Relaxed structures from a DFT study of Cd on Ga's site at the perfect basal screw dislocation in GaN (P63mc)

They can include metastable forms and reference structures, such as a clean host or a free molecule. Learned potentials proposed many of the starting structures, and made any amorphous part.

The defect in the dipole's cell (CdGa287N288, net moment 1 μB), relaxed in r2SCAN:
576
Lattice="16.6421 -15.5336 1.5917 16.5744 15.5336 -1.592 0 0 12.7345" pbc="T T T"
N 23.267 7.445 -0.678
Ga 10.364 8.081 -0.633
N 12.206 7.448 -0.478
Ga 21.431 8.093 -0.512
N 21.436 10.046 -0.491
Ga 12.218 10.649 -0.49
N 21.427 4.876 -0.407
Ga 12.219 5.498 -0.42
N 17.738 7.457 -0.407
Ga 15.898 8.089 -0.399
N 15.901 10.039 -0.401
Ga 17.739 10.679 -0.394
Ga 21.399 2.925 -0.257
N 15.905 4.863 -0.316
Ga 17.74 5.507 -0.326
N 17.736 12.63 -0.317
Ga 15.897 13.264 -0.292
N 12.204 2.262 -0.187
Ga 15.893 2.914 -0.15
N 17.725 2.274 -0.143
N 15.924 -0.318 0.13
Ga 17.752 0.326 0.099
N 21.401 -0.33 0.154
Ga 12.241 0.317 0.179
Ga 23.206 0.33 0.205
N 3.861 2.275 0.213
Ga 29.735 2.906 0.223
N 17.766 -2.905 0.311
Ga 15.928 -2.268 0.293
N 12.245 -2.918 0.389
Ga 21.448 -2.279 0.388
N 10.43 -0.324 0.378
N 25.996 2.225 0.403
Ga 10.413 -2.268 0.535
Ga 23.3 -4.869 0.628
N 23.278 -2.926 0.575
Ga 7.61 2.903 0.561
N 7.613 4.852 0.609
Ga 26.045 5.491 0.65
N 10.404 -5.498 0.66
N 27.01 -5.499 0.93
Ga 6.7 -4.846 0.944
N 9.43 7.442 0.945
Ga 24.2 8.089 0.892
N 6.69 -2.891 0.969
Ga 27.028 -2.332 1.01
N 27.092 -0.429 1.041
Ga 24.208 2.892 1.039
N 24.216 4.848 0.991
Ga 9.443 5.489 0.961
N 20.5 7.461 1.094
Ga 13.137 8.08 1.123
N 13.142 10.026 1.111
Ga 20.505 10.68 1.117
N 28.868 -2.945 1.205
Ga 4.855 -2.27 1.18
N 9.393 2.248 1.241
N 13.147 4.859 1.196
Ga 20.501 5.512 1.187
N 14.977 7.45 1.192
Ga 18.662 8.095 1.178
N 18.664 10.045 1.189
Ga 14.977 10.673 1.193
Ga 6.646 0.351 1.321
N 18.664 4.871 1.272
Ga 14.983 5.5 1.262
N 14.978 12.623 1.284
Ga 18.66 13.267 1.282
N 4.84 -0.319 1.396
Ga 28.843 0.308 1.425
N 20.475 2.273 1.379
Ga 13.135 2.912 1.395
Ga 18.649 2.92 1.427
N 32.539 -0.32 1.468
Ga 1.151 0.328 1.49
N 14.969 2.27 1.457
N 14.997 -13.265 1.742
N 18.677 -0.317 1.716
Ga 14.999 0.322 1.705
Ga 20.501 0.334 1.717
Ga 18.68 -12.613 1.761
N 13.175 -0.323 1.786
N 28.794 2.252 1.809
Ga 4.795 2.926 1.843
N 18.697 -10.663 1.918
Ga 15.013 -10.033 1.933
N 15.008 -2.909 1.902
Ga 18.689 -2.267 1.894
N 24.117 -0.361 1.852
N 13.177 -10.679 2.007
Ga 20.534 -10.023 2
N 15.007 -8.082 1.998
Ga 18.694 -7.439 2.007
N 18.696 -5.489 1.993
Ga 15.008 -4.859 1.993
N 20.527 -2.903 1.99
Ga 13.17 -2.272 1.954
Ga 9.446 0.319 1.961
N 6.591 2.243 2.026
Ga 26.972 2.917 2.007
N 20.532 -8.075 2.091
Ga 13.167 -7.447 2.07
N 13.171 -5.498 2.079
Ga 20.536 -4.856 2.059
N 9.462 -8.089 2.247
N 9.463 -2.905 2.168
Ga 24.219 -2.273 2.169
N 26.994 4.865 2.201
Ga 6.663 5.49 2.189
Ga 24.236 -7.449 2.292
N 24.241 -5.492 2.251
Ga 9.472 -4.855 2.265
N 7.634 -5.489 2.514
Ga 26.077 -4.85 2.509
N 23.267 7.451 2.504
Ga 10.365 8.085 2.549
N 26.065 -2.885 2.593
Ga 7.64 -2.255 2.55
N 10.388 4.85 2.593
Ga 23.27 5.498 2.592
N 12.205 7.449 2.707
Ga 21.431 8.095 2.671
N 21.435 10.047 2.693
Ga 12.213 10.665 2.693
N 3.922 -2.901 2.771
Ga 29.781 -2.277 2.825
N 7.688 -0.311 2.761
Cd 26.017 0.328 2.831
N 23.22 2.257 2.764
Ga 10.377 2.907 2.83
N 21.429 4.877 2.777
Ga 12.219 5.499 2.764
N 17.739 7.457 2.777
Ga 15.899 8.09 2.784
N 15.902 10.04 2.783
Ga 17.74 10.68 2.789
Ga 21.41 2.926 2.931
N 15.906 4.864 2.868
Ga 17.741 5.508 2.858
N 17.737 12.631 2.866
Ga 15.899 13.266 2.892
N 29.782 -0.324 3.004
Ga 3.904 0.34 3.036
N 12.204 2.262 2.996
N 17.726 2.275 3.041
Ga 15.894 2.914 3.033
N 2.08 -0.316 3.054
Ga 31.611 0.322 3.075
N 17.756 -13.259 3.33
Ga 15.925 -12.618 3.346
N 15.927 -0.318 3.314
Ga 17.755 0.328 3.285
N 21.432 -0.316 3.363
Ga 12.24 0.317 3.362
Ga 23.24 0.358 3.384
N 3.861 2.275 3.395
Ga 29.741 2.916 3.405
N 15.937 -10.669 3.51
Ga 17.773 -10.025 3.514
N 17.767 -2.903 3.496
Ga 15.929 -2.267 3.477
N 21.463 -10.657 3.592
Ga 12.251 -10.029 3.62
N 17.771 -8.076 3.593
Ga 15.931 -7.442 3.588
N 15.933 -5.492 3.586
Ga 17.771 -4.853 3.576
N 12.245 -2.918 3.572
Ga 21.459 -2.267 3.579
N 10.43 -0.324 3.562
N 12.24 -8.08 3.67
Ga 21.465 -7.442 3.695
N 21.469 -5.489 3.667
Ga 12.243 -4.865 3.676
Ga 10.413 -2.268 3.718
N 26.004 2.424 3.669
Ga 7.609 2.903 3.744
Ga 10.396 -7.45 3.826
N 10.403 -5.497 3.844
Ga 23.307 -4.846 3.821
N 23.298 -2.889 3.78
N 7.613 4.853 3.791
Ga 26.048 5.488 3.843
N 23.302 -8.089 3.863
N 27.013 -5.495 4.112
Ga 6.7 -4.846 4.128
Ga 9.443 5.491 4.143
N 9.43 7.444 4.127
Ga 24.202 8.088 4.077
N 6.69 -2.891 4.152
Ga 27.037 -2.26 4.247
N 24.203 4.889 4.184
Ga 24.207 2.939 4.252
N 20.501 7.463 4.278
Ga 13.135 8.085 4.306
N 13.14 10.034 4.292
Ga 20.504 10.682 4.301
N 28.863 -2.923 4.39
Ga 4.855 -2.27 4.363
N 9.392 2.248 4.424
N 13.147 4.859 4.379
Ga 14.982 5.502 4.445
Ga 20.502 5.514 4.371
N 14.975 7.452 4.375
Ga 18.662 8.095 4.362
N 18.665 10.045 4.372
Ga 14.978 10.674 4.377
Ga 6.646 0.351 4.504
N 18.665 4.873 4.456
N 14.981 12.622 4.468
Ga 18.66 13.268 4.466
N 4.839 -0.319 4.579
N 27.155 -0.343 4.579
N 14.968 2.27 4.639
N 20.475 2.279 4.563
Ga 13.135 2.912 4.578
Ga 18.649 2.923 4.61
N 32.541 -0.317 4.65
Ga 1.153 0.329 4.671
Ga 28.913 0.337 4.654
N 15 -13.263 4.923
Ga 18.68 -12.611 4.942
N 18.684 -0.314 4.901
Ga 14.999 0.322 4.888
Ga 20.508 0.343 4.911
N 13.175 -0.323 4.969
N 28.832 2.281 5.003
Ga 4.795 2.926 5.026
N 18.698 -10.661 5.1
Ga 15.014 -10.029 5.115
N 15.008 -2.908 5.085
Ga 13.17 -2.272 5.137
Ga 18.692 -2.265 5.078
Ga 9.445 0.319 5.144
N 13.178 -10.669 5.188
Ga 20.534 -10.021 5.182
N 15.009 -8.079 5.181
Ga 18.695 -7.438 5.19
N 18.698 -5.488 5.176
Ga 15.009 -4.857 5.176
Ga 20.538 -4.853 5.242
N 20.53 -2.9 5.174
N 24.319 -0.3 5.153
N 6.59 2.243 5.208
Ga 27.01 2.955 5.214
N 20.534 -8.072 5.272
Ga 13.169 -7.442 5.253
N 13.172 -5.495 5.262
N 9.464 -8.087 5.433
N 24.242 -5.492 5.435
Ga 9.472 -4.855 5.448
N 9.463 -2.905 5.352
Ga 24.253 -2.246 5.382
N 27.004 4.892 5.41
Ga 6.663 5.489 5.372
Ga 24.235 -7.447 5.475
N 7.633 -5.49 5.698
Ga 26.08 -4.855 5.691
Ga 7.64 -2.255 5.734
N 23.266 7.46 5.694
Ga 10.365 8.082 5.733
N 26.071 -2.904 5.784
N 10.388 4.85 5.775
Ga 23.266 5.509 5.785
N 7.687 -0.311 5.945
N 23.204 2.258 5.944
Ga 12.219 5.499 5.946
N 12.206 7.449 5.889
Ga 21.429 8.098 5.856
N 21.434 10.05 5.877
Ga 12.211 10.668 5.877
N 3.923 -2.9 5.954
Ga 29.788 -2.27 6.013
Ga 26.07 0.346 6.046
Ga 10.377 2.907 6.013
N 21.427 4.882 5.964
Ga 17.741 5.509 6.041
N 17.738 7.458 5.96
Ga 15.899 8.09 5.968
N 15.902 10.04 5.967
Ga 17.74 10.68 5.973
Ga 21.404 2.932 6.119
N 15.905 4.865 6.051
N 17.738 12.63 6.051
Ga 15.901 13.265 6.077
N 2.08 -0.315 6.239
N 29.829 -0.324 6.219
Ga 3.904 0.339 6.22
N 12.203 2.262 6.179
N 17.725 2.275 6.223
Ga 15.893 2.915 6.216
Ga 31.638 0.326 6.275
N 17.759 -13.258 6.513
Ga 15.928 -12.616 6.528
N 15.927 -0.317 6.497
N 21.451 -0.316 6.544
Ga 12.239 0.317 6.545
Ga 17.755 0.329 6.467
Ga 23.259 0.357 6.592
N 3.862 2.275 6.578
Ga 29.762 2.921 6.597
N 15.938 -10.667 6.693
Ga 17.774 -10.025 6.697
N 17.767 -2.903 6.678
Ga 15.929 -2.267 6.66
N 10.429 -0.324 6.745
N 21.463 -10.657 6.775
Ga 12.261 -10.019 6.81
N 17.772 -8.075 6.775
Ga 15.932 -7.441 6.771
N 15.933 -5.491 6.769
Ga 17.772 -4.853 6.759
N 12.245 -2.917 6.756
Ga 21.463 -2.268 6.763
N 26.007 2.257 6.78
N 12.244 -8.072 6.854
Ga 21.465 -7.442 6.878
N 21.47 -5.489 6.85
Ga 12.243 -4.864 6.86
Ga 10.413 -2.268 6.902
Ga 7.609 2.901 6.927
N 23.302 -8.091 7.045
Ga 10.399 -7.448 7.009
N 10.404 -5.495 7.028
Ga 23.308 -4.846 7.003
N 23.3 -2.89 6.963
N 7.612 4.851 6.973
Ga 26.05 5.507 7.03
N 27.013 -5.499 7.295
Ga 6.7 -4.845 7.311
N 6.691 -2.89 7.336
Ga 9.442 5.488 7.326
N 9.429 7.44 7.31
Ga 24.2 8.096 7.264
Ga 27.025 -2.264 7.421
Ga 24.216 2.912 7.418
N 24.219 4.863 7.363
Ga 4.855 -2.27 7.547
N 20.5 7.464 7.462
Ga 13.135 8.085 7.488
Ga 18.661 8.096 7.546
N 13.139 10.033 7.473
Ga 20.505 10.682 7.485
N 28.856 -2.918 7.572
N 27.054 -0.324 7.616
N 9.392 2.247 7.608
N 13.147 4.858 7.561
N 18.663 4.873 7.639
Ga 14.982 5.502 7.629
Ga 20.499 5.516 7.556
N 14.975 7.452 7.559
N 18.664 10.046 7.556
Ga 14.976 10.673 7.56
Ga 6.646 0.35 7.688
N 20.469 2.276 7.745
N 14.976 12.623 7.651
Ga 18.661 13.267 7.651
N 4.839 -0.319 7.763
N 32.554 -0.32 7.847
Ga 28.862 0.32 7.807
N 14.967 2.27 7.822
Ga 13.135 2.911 7.761
Ga 18.645 2.922 7.794
Ga 1.16 0.329 7.861
N 15.017 -13.26 8.113
Ga 18.681 -12.612 8.126
N 18.685 -0.315 8.081
Ga 14.997 0.322 8.07
Ga 20.51 0.339 8.088
N 13.174 -0.323 8.152
N 28.818 2.266 8.174
Ga 4.794 2.925 8.21
N 18.697 -10.662 8.283
Ga 15.021 -10.027 8.302
N 15.007 -2.909 8.267
Ga 13.169 -2.272 8.32
Ga 18.691 -2.266 8.26
N 24.298 -0.308 8.344
Ga 9.445 0.319 8.328
N 13.187 -10.667 8.377
Ga 20.534 -10.022 8.365
N 15.011 -8.078 8.365
Ga 13.17 -7.443 8.44
Ga 18.694 -7.439 8.373
N 13.172 -5.496 8.448
N 18.697 -5.489 8.359
Ga 15.009 -4.858 8.36
Ga 20.537 -4.855 8.425
N 20.528 -2.903 8.353
N 6.591 2.243 8.393
Ga 26.99 2.912 8.364
N 20.534 -8.074 8.455
N 9.463 -2.904 8.536
N 9.462 -8.077 8.62
N 24.241 -5.497 8.617
Ga 9.472 -4.854 8.632
Ga 24.247 -2.255 8.567
N 26.996 4.855 8.577
Ga 6.662 5.485 8.555
Ga 24.234 -7.452 8.658
N 7.633 -5.484 8.883
Ga 26.078 -4.86 8.872
Ga 7.641 -2.255 8.918
N 23.267 7.449 8.875
Ga 10.366 8.076 8.915
N 26.067 -2.911 8.961
N 10.388 4.849 8.959
Ga 23.269 5.495 8.963
Ga 21.43 8.095 9.04
N 3.924 -2.9 9.139
N 7.688 -0.311 9.129
N 23.199 2.247 9.119
N 21.428 4.879 9.145
Ga 12.22 5.496 9.13
N 12.207 7.446 9.071
N 17.738 7.458 9.144
N 15.901 10.039 9.149
N 21.435 10.047 9.061
Ga 12.21 10.662 9.06
Ga 29.781 -2.274 9.195
Ga 26.047 0.32 9.186
Ga 10.377 2.906 9.197
N 15.904 4.864 9.234
Ga 17.739 5.508 9.225
Ga 15.898 8.09 9.151
Ga 17.739 10.68 9.157
N 17.736 12.63 9.234
Ga 21.4 2.928 9.298
Ga 15.898 13.264 9.259
N 2.084 -0.317 9.427
N 29.794 -0.326 9.38
Ga 3.906 0.339 9.406
Ga 31.615 0.322 9.45
N 12.204 2.262 9.363
N 17.721 2.274 9.406
Ga 15.89 2.915 9.399
Ga 17.75 0.328 9.646
N 17.764 -13.259 9.7
Ga 15.934 -12.616 9.718
N 15.923 -0.319 9.678
N 21.44 -0.321 9.725
Ga 12.24 0.317 9.729
Ga 15.927 -2.268 9.843
Ga 23.247 0.348 9.783
N 3.863 2.275 9.764
Ga 29.745 2.91 9.776
N 15.941 -10.667 9.88
Ga 17.776 -10.025 9.883
Ga 17.771 -4.855 9.942
N 12.245 -2.917 9.94
N 17.764 -2.905 9.859
Ga 21.456 -2.273 9.945
N 10.43 -0.324 9.929
N 25.996 2.243 9.945
N 21.462 -10.659 9.958
Ga 12.254 -10.032 9.991
N 12.24 -8.081 10.038
N 17.772 -8.076 9.959
Ga 15.932 -7.442 9.957
N 15.932 -5.493 9.954
N 21.466 -5.495 10.033
Ga 12.244 -4.864 10.045
Ga 21.463 -7.447 10.061
N 23.291 -2.901 10.142
Ga 10.413 -2.268 10.086
Ga 7.609 2.902 10.111
N 23.3 -8.097 10.227
Ga 10.399 -7.445 10.196
N 10.404 -5.495 10.213
Ga 23.304 -4.855 10.184
N 7.612 4.852 10.159
Ga 26.049 5.49 10.205
Ga 24.201 8.088 10.445
N 27.014 -5.509 10.474
Ga 6.7 -4.845 10.496
N 6.691 -2.89 10.521
N 24.217 4.854 10.543
Ga 9.444 5.487 10.511
N 9.431 7.439 10.495
Ga 27.018 -2.279 10.594
Ga 24.208 2.902 10.593
N 20.5 7.462 10.645
Ga 4.855 -2.27 10.731
N 27.038 -0.336 10.745
N 13.147 4.858 10.746
Ga 20.499 5.514 10.738
N 14.976 7.45 10.743
Ga 13.136 8.079 10.671
Ga 18.661 8.095 10.73
N 13.141 10.026 10.655
N 18.664 10.045 10.74
Ga 14.977 10.671 10.743
Ga 20.504 10.68 10.669
N 28.852 -2.924 10.756
N 9.393 2.248 10.792
N 18.662 4.872 10.822
Ga 14.982 5.5 10.813
N 14.978 12.621 10.833
Ga 18.659 13.267 10.834
N 4.841 -0.319 10.949
Ga 6.647 0.35 10.873
N 20.465 2.274 10.925
Ga 13.135 2.911 10.946
N 32.541 -0.32 11.022
Ga 1.153 0.328 11.042
Ga 28.844 0.31 10.981
N 14.968 2.27 11.007
Ga 18.643 2.922 10.976
N 15.005 -13.263 11.293
Ga 18.682 -12.612 11.313
N 13.174 -0.323 11.336
N 18.669 -0.319 11.26
Ga 14.998 0.321 11.255
Ga 20.49 0.336 11.262
Ga 18.685 -2.269 11.442
N 28.807 2.255 11.356
Ga 4.795 2.925 11.395
N 18.698 -10.662 11.469
Ga 15.015 -10.031 11.485
Ga 20.534 -10.024 11.549
N 15.008 -8.081 11.549
N 18.693 -5.492 11.543
Ga 15.008 -4.859 11.544
N 15.007 -2.91 11.452
N 20.52 -2.911 11.533
Ga 13.17 -2.272 11.505
N 24.278 -0.32 11.507
Ga 9.446 0.319 11.512
Ga 26.979 2.9 11.543
N 13.18 -10.676 11.559
N 20.533 -8.076 11.639
Ga 13.168 -7.448 11.623
Ga 18.693 -7.441 11.558
N 13.171 -5.499 11.631
Ga 20.534 -4.861 11.607
N 6.591 2.243 11.577
N 9.463 -2.904 11.72
Ga 24.237 -2.269 11.743
Ga 6.663 5.487 11.741
N 9.464 -8.09 11.8
Ga 24.233 -7.461 11.839
N 24.236 -5.512 11.796
Ga 9.472 -4.854 11.817
N 26.991 4.845 11.757
Ga 26.071 -4.879 12.048
N 7.634 -5.49 12.066
N 26.054 -2.937 12.126
Ga 7.641 -2.255 12.102
N 10.388 4.849 12.144
Ga 23.27 5.49 12.145
N 3.922 -2.901 12.322
N 7.689 -0.311 12.313
Ga 26.023 0.301 12.328
N 23.194 2.24 12.298
Ga 29.781 -2.28 12.377
Ga 10.378 2.906 12.381
N 2.08 -0.316 12.608
N 29.791 -0.33 12.552
Ga 3.903 0.339 12.588
Ga 31.613 0.322 12.63
N 17.758 -13.26 12.883
Ga 15.926 -12.619 12.899
N 15.938 -10.67 13.063
N 21.463 -10.658 13.144
Ga 17.773 -10.026 13.066
N 17.771 -8.077 13.144
Ga 15.93 -7.443 13.14
N 15.932 -5.494 13.138
Ga 17.771 -4.855 13.126
Ga 12.249 -10.038 13.174
N 12.238 -8.087 13.222
Ga 21.461 -7.449 13.246
N 21.46 -5.499 13.217
Ga 12.243 -4.865 13.227
N 23.301 -8.093 13.415
Ga 10.398 -7.45 13.376
